Simulation summary

We ran optB88-vdW on WVRh6 (P-6m2) and found that its density of states within about 0.2 eV of the Fermi level is 0.689 states/eV per atom.

We ran rev-vdW-DF2 on ZrNbIn (I4mm) and found that its density of states within about 0.2 eV of the Fermi level is 1.260 states/eV per atom and its mean Fermi velocity is 2.293 10⁵ m/s.

We ran DFT-PBEsol on tetragonal Al3Ru2 (#139) (uniaxial strain ε = -2% along [100]) and found that its density of states within about 0.2 eV of the Fermi level is 0.298 states/eV per atom, its energy relative to the unstrained cell is 4.748 meV/atom and its uniaxial stress, positive in tension is -5.616 GPa.

When L12 Rh3Nb is calculated with HISS, the density of states within about 0.2 eV of the Fermi level is 0.318 states/eV per atom and the mean Fermi velocity is 7.386 10⁵ m/s.

When orthorhombic Sn2AlPtBa (#44) (at the lattice parameters of BaPtInSn2) is calculated with r2SCAN+SOC, the density of states within about 0.2 eV of the Fermi level is 0.396 states/eV per atom.

When hexagonal GaPt2Zn4Si (#187) is calculated with DFT-PBEsol, the density of states within about 0.2 eV of the Fermi level is 0.165 states/eV per atom, the shear modulus (Hill average) is 49.76 GPa, the Young's modulus (Hill average) is 133.8 GPa, the elastic constant C11 is 246.6 GPa, the elastic constant C12 is 160.0 GPa and the elastic constant C13 is 55.76 GPa.

When tetragonal Ir2HfTi (#123) is calculated with DFT-HSE06, the density of states within about 0.2 eV of the Fermi level is 0.409 states/eV per atom and the mean Fermi velocity is 4.284 10⁵ m/s.

When tetragonal NiRh5 (#123) (at p = 4 GPa) is calculated with DFT-PBEsol, the density of states within about 0.2 eV of the Fermi level is 1.420 states/eV per atom.